Simulation summary

HSE predicts that Tc on Hf's site in monoclinic HfO2 (charge -1, spin 1, about C1 symmetry, nucleus: Tc with 6 O at 2.00 to 2.23 Å, part of the defect and with the most spin) has an atomic spin population (Voronoi partitioning) of 1.697 electrons, a s-orbital spin population in the atom's PAW sphere of 0.007 electrons, a site-projected net spin of p character (PAW sphere) of 0.005 electrons, a N_d↑ − N_d↓ in the atom's PAW sphere of 1.573 electrons and a f-electron spin density integrated over the atomic PAW sphere of 0.001 electrons.

r²SCAN on HSE06 geometries gives molybdenum incorporated on the silicon sublattice (Mo_{Si}) in 4H-carborundum (4H polytype, charge +1, spin 1/2, on the quasi-cubic site of Si, about Cs symmetry, nucleus: Mo with 4 C at 1.97 to 2.01 Å, part of the defect and with the most spin) an atomic spin population (Voronoi partitioning) of 0.765 electrons.